Calculated properties

* SiSe (P21/c): G0W0@r2SCAN (with r2SCAN's spin-orbit coupling added) calculated direct bandgap Eg,dir (G0W0 with SOC) 1.58 eV, calculated Eg,dir − Eg (G0W0+SOC) 0.00 eV
* Bi2WO6 (Pca21): G0W0@r2SCAN (with r2SCAN's spin-orbit coupling added) calculated direct bandgap Eg,dir (G0W0 with SOC) 3.58 eV, calculated Eg,dir − Eg (G0W0+SOC) 0.00 eV
* MgHfN2 (R-3m): G0W0@r2SCAN (with r2SCAN's spin-orbit coupling added) calculated direct bandgap Eg,dir (G0W0 with SOC) 3.52 eV, calculated Eg,dir − Eg (G0W0+SOC) 1.19 eV
* MgZn3S4 (P-43m): G0W0@r2SCAN (with r2SCAN's spin-orbit coupling added) calculated direct bandgap Eg,dir (G0W0 with SOC) 4.00 eV, calculated Eg,dir − Eg (G0W0+SOC) 0.00 eV
* CaIrO3-type Al2O3 (Cmcm): G0W0@r2SCAN calculated direct bandgap Eg,dir (G0W0 with SOC) 7.87 eV, calculated Eg,dir − Eg (G0W0+SOC) 0.00 eV
* Mg4CdTe5 (I-4): G0W0@r2SCAN (with r2SCAN's spin-orbit coupling added) calculated direct bandgap Eg,dir (G0W0 with SOC) 3.37 eV, calculated Eg,dir − Eg (G0W0+SOC) 0.00 eV
* Zn3As2O6 (Pbam): G0W0@r2SCAN (with r2SCAN's spin-orbit coupling added) calculated direct bandgap Eg,dir (G0W0 with SOC) 5.90 eV, calculated Eg,dir − Eg (G0W0+SOC) 0.00 eV
* CaBi2Te4 (R-3m): G0W0@r2SCAN (with r2SCAN's spin-orbit coupling added) calculated direct bandgap Eg,dir (G0W0 with SOC) 0.59 eV, calculated Eg,dir − Eg (G0W0+SOC) 0.00 eV
* LiSiF5 (C2/c): G0W0@r2SCAN calculated direct bandgap Eg,dir (G0W0 with SOC) 13.56 eV, calculated Eg,dir − Eg (G0W0+SOC) 0.00 eV
* GeSeS (I212121): G0W0@r2SCAN (with r2SCAN's spin-orbit coupling added) calculated direct bandgap Eg,dir (G0W0 with SOC) 3.38 eV, calculated Eg,dir − Eg (G0W0+SOC) 0.25 eV
* ZnBe3Te4 (I-42m): G0W0@r2SCAN (with r2SCAN's spin-orbit coupling added) calculated direct bandgap Eg,dir (G0W0 with SOC) 2.91 eV, calculated Eg,dir − Eg (G0W0+SOC) 0.00 eV
* K3NaSe2 (Ibam): G0W0@r2SCAN (with r2SCAN's spin-orbit coupling added) calculated direct bandgap Eg,dir (G0W0 with SOC) 3.90 eV, calculated Eg,dir − Eg (G0W0+SOC) 0.00 eV